First-principles data

Q: What does DFT-LDA give for YRh2As2 [P4/nmm]?
A: The density of electronic states g(E) within roughly 0.2 eV on either side of the Fermi level is 0.618 states/eV per atom.

Q: What does GGA-PBEsol give for triclinic KAsH [P1, #1]?
A: The unit-cell edge length a is 4.922 Å, the cell length b is 5.802 Å, the cell parameter along the c axis is 6.287 Å, the density ρ is 2.471 g/cm3, the average nearest-neighbor distance is 1.940 Å and the nearest-neighbor distance averaged over As atoms is 1.572 Å.

Q: What does GGA-PBEsol give for orthorhombic ScAgHfSe4 [Imma, #74]?
A: The volume per atom is 24 A^3/atom.

Task: estimate the PET-OMAD-S (machine-learned potential) result for a Mg dopant on a Ga site (MgGa) in tetragonal In2GaP2As [I-4m2, #119] (site fraction 1/5).
Answer: substitution energy 0.0 eV

Q: What does HISS give for In substituting for Mn in cubic perovskite TlMnCl3 [Pm-3m] (1 in 6)?
A: The theoretical largest Eg near the Fermi energy is 1.542 eV, the theoretical energy separation between the highest filled and lowest empty states is 0.818 eV, the net spin magnetic moment per cell is 4 μB and the highest spin magnetic moment among all atomic sites is 4.596 μB.

Task: estimate the GGA-PBEsol result for a Cd dopant on an In site (CdIn) (site 1 of 3) in monoclinic In3GaAl3N7 [Cm, #8] (site fraction 1/6) (remark: doubtful).
Answer: net spin magnetic moment per cell 0.499 μB and highest spin magnetic moment among all atomic sites 0.093 μB

Q: What does GGA-PBEsol give for a Hg dopant on a Zn site (HgZn) in tetragonal Zr2Cu2Zn [P4/mbm, #127] (site fraction 1/6)?
A: The density of electronic states g(E) within roughly 0.4 eV on either side of the Fermi level is 0.898 states/eV per atom.

Q: What does GGA-PBEsol give for Au substituting for Fe in Fe4PtPd [F-43m] (1 in 16)?
A: The density of electronic states g(E) within roughly 0.4 eV on either side of the Fermi level is 0.843 states/eV per atom, the spin polarisation in the vicinity of the Fermi level is -13.91 %, the net spin magnetic moment per cell is 38.45 μB and the highest spin magnetic moment among all atomic sites is 2.452 μB.